Calculated properties

Ni2AuSn4 (R-3m)
functional: GGA-PBEsol
remark: not checked against measurements
ħ²ω_p² (Drude, E ∥ a): 41.0 eV²
ħ²ω_p² (Drude, E ∥ c): 18.7 eV²